First-principles data

Calculations on YSc₃N₂ (P6₃/mmc) (+2.4% biaxial strain parallel to (0001)) with PBEsol yield a DOS within ~0.4 eV of EF of 0.756 states/eV per atom, an elastic strain energy of 15.29 meV atom⁻¹ and a half-trace of the in-plane stress tensor (compression negative) of 5.935 GPa.

Calculations on Au₃Sb₂ (Ibam) with HSEsol yield a calculated bandgap energy of 0.00 eV.

With LDA, we obtain for hexagonal yttrium disilicide (-1% strain applied along the [0001] axis) a DOS within ~0.2 eV of EF of 0.575 states/eV per atom and an average electron speed at the Fermi level of 7.073 10⁵ m/s.

Calculations on Ti₃S₅Te (P31m) (at the lattice parameters of Hf₃S₅Te) with rev-vdW-DF2 (remark: doubtful: the gap is so narrow that the bands may be inverted) yield an average electron effective mass of 1.29 mₑ.

With PBEsol, we obtain for Ti10ON (P-1) (+2% uniaxial strain along [001]) a DOS within ~0.4 eV of EF of 0.897 states/eV per atom, an elastic strain energy of 3.590 meV atom⁻¹ and a tension-positive uniaxial stress of 3.789 GPa.

Calculations on YbCo2Ga2 (I4/mmm) with mBEEF yield a mean atomic volume of 15.6 A^3/atom.

Calculations on WMoP2Sb2 (Cm) (+2.4% biaxial strain in the (001) plane) with r2SCAN yield a DOS within ~0.2 eV of EF of 0.215 states/eV per atom, an elastic strain energy of 17.56 meV atom⁻¹ and a half-trace of the in-plane stress tensor (compression negative) of 6.362 GPa.

Calculations on NiAg2CuSn2 (Immm) with PBEsol yield a DOS within ~0.2 eV of EF of 0.447 states/eV per atom.